formula, space group, method, remark, top optical phonon [cm⁻¹]
Zr5Al, Cmmm, HSE06 hybrid DFT, without LO-TO splitting, 243